First-principles data

Compound, Symmetry, Case, Functional, Remark, Result
Ta3NiO8, No. 8, -, DFT (PBEsol), -, DOS within ~0.4 eV of EF 0.281 states/eV per atom; electron spin polarization in an energy window around EF -60.29 %; largest local magnetic moment (spin contribution) 1.434 μB
Ti6C3N2, No. 12, -2% biaxial strain in the (010) plane, r2SCAN meta-GGA, -, DOS within ~0.4 eV of EF 0.338 states/eV per atom; E_strain 14.54 meV atom⁻¹; half-trace of the in-plane stress tensor (compression negative) -10.88 GPa
Ba8LaYSe10, P4, -, DFT (PBEsol), -, DOS within ~0.4 eV of EF 0.286 states/eV per atom
TiHf2NbO8, No. 8, -1.2% uniaxial strain along [001], DFT (PBEsol), "doubtful: the average over energy may be far from the value at the Fermi level itself, and can even change the other way", DOS within ~0.4 eV of EF 0.579 states/eV per atom